According to WC, Be<sub>4</sub>Si<sub>3</sub>CN<sub>8</sub> (space group No. 5) (-3.6% strain applied along the [001] axis) has a computed band gap of 3.55 eV.

At the HSE06 level, Ra<sub>2</sub>AuInO<sub>4</sub> (space group No. 123) (-0.75% (110) biaxial strain) shows a computed band gap of 2.79 eV.

According to LAK, TaWN<sub>2</sub> (space group No. 31) has a computed band gap of 0.00 eV.

At the r²SCAN level, Sc<sub>3</sub>Se (space group No. 63) shows a computed band gap of 0.00 eV.

At the HSE06 level, RbScTe<sub>2</sub> (space group No. 194) shows a computed band gap of 1.68 eV.

According to vdW-DF-cx, Ta<sub>3</sub>Te<sub>2</sub> (space group No. 139) has a computed band gap of 0.00 eV.

According to HSE06, Sr<sub>2</sub>ZnIn<sub>3</sub> (space group No. 8) has a computed band gap of 0.00 eV.

According to HSE06, monoclinic InTaO<sub>4</sub> has a computed band gap of 5.32 eV.